First-principles data

crystal, space group, system, theory, result
MgCdZn₃Se₅, Imm2, -, r2SCAN, lattice constant a 4.096 Å; length of lattice vector b 4.097 Å; unit-cell parameter c 29.28 Å
Li₄PtPdGa₂, R3m, "Si_Ga (next to 4 Li, 1 Pd and 3 Pt), 1 out of 8", PBEsol, electronic DOS in a window of about ±0.4 eV centered on the Fermi energy 0.321 states/eV per atom